Simulation summary

Calculations on Ge3P4 (P-43m) with r2SCAN yield a formation enthalpy of 0.02 eV per atom.

Calculations on SrLaFeTiO6 (F-43m) with r2SCAN+U+rVV10 yield a formation enthalpy of -3.13 eV per atom.

Calculations on rhombohedral Bi (R-3m) with r2SCAN+D4 yield a formation enthalpy of 0.00 eV per atom.

Calculations on Bi7CuSb24Se48 (Cm) with r2SCAN+rVV10 yield a formation enthalpy of -0.28 eV per atom.

Calculations on Ba4Ag3In (Pmm2) with r2SCAN yield a formation enthalpy of -0.32 eV per atom.

Calculations on Ca3MgTe4 (Cmmm) with r2SCAN yield a formation enthalpy of -1.67 eV per atom.

Calculations on Ru5Ir7 (Cm) with r2SCAN yield a formation enthalpy of -0.03 eV per atom.

Calculations on Hf2GaSbP2 (P-4m2) with r2SCAN+rVV10 yield a formation enthalpy of -0.74 eV per atom.

Calculations on wurtz-stannite copper zinc silicon sulfide with HSE06+D3 yield a formation enthalpy of -0.69 eV per atom.

Calculations on Y7ScV8O32 (I-4) with r2SCANh yield a formation enthalpy of -3.26 eV per atom.

With r2SCAN, we obtain for BiRuO4 (P-1) a formation enthalpy of -1.20 eV per atom.

Calculations on TaNbO5 (Pnma) with HSE06 yield a formation enthalpy of -2.79 eV per atom.

Calculations on Fe3Al2Si3 (P-1) with PBEsol yield a formation enthalpy of -0.56 eV per atom.

With r2SCAN, we obtain for layered perovskite Sr2MoO4 a formation enthalpy of -2.75 eV per atom.

Calculations on ZnInGaO4 (indium gallium zinc oxide) (R3m) with r2SCAN yield a formation enthalpy of -1.87 eV per atom.

With r2SCAN, we obtain for Hf5Sn2 (Cmcm) a formation enthalpy of -0.29 eV per atom.

Calculations on LaAl2Si2 (P-3m1) with r2SCAN+rVV10 yield a formation enthalpy of -0.46 eV per atom.

With r2SCAN, we obtain for Na2MgTe2 (Ibam) a formation enthalpy of -1.09 eV per atom.

Calculations on In2GeSe (I41/amd) with r2SCAN+rVV10 yield a formation enthalpy of -0.21 eV per atom.

Calculations on Y2TaRu5B2 (P4/mbm) with r2SCAN yield a formation enthalpy of -0.54 eV per atom.

Calculations on Mg31ZnO32 (Pm-3m) with r2SCAN0 yield a formation enthalpy of -2.97 eV per atom.

Calculations on Nb2BeGe (P21/m) with r2SCAN yield a formation enthalpy of -0.51 eV per atom.

With r2SCAN, we obtain for Ca7BeZr12O32 (Cm) a formation enthalpy of -3.51 eV per atom.

Calculations on K2Te2O5 (potassium ditellurite) (C2/c) with r2SCAN yield a formation enthalpy of -1.46 eV per atom.

Calculations on ZrNi4Pd (F-43m) with r2SCAN yield a formation enthalpy of -0.42 eV per atom.

Calculations on Ta6SnSb (Pm-3) with r2SCAN yield a formation enthalpy of -0.13 eV per atom.

With r2SCAN+rVV10, we obtain for Sr2Rh2Sb (C2/c) a formation enthalpy of -0.67 eV per atom.

Calculations on Mg2In6Sn (C2/m) with r2SCAN+rVV10 yield a formation enthalpy of -0.04 eV per atom.

Calculations on Cu5Si2S7 (Cc) with r2SCAN yield a formation enthalpy of -0.54 eV per atom.

Calculations on Pd2Al (Pnma) with r2SCAN yield a formation enthalpy of -0.83 eV per atom.

With r2SCAN+rVV10, we obtain for Ag18Bi5WSe18 (P1) a formation enthalpy of -0.14 eV per atom.

With r2SCAN, we obtain for CaCu3Mn2Ru2O12 (Pn-3) a formation enthalpy of -1.55 eV per atom.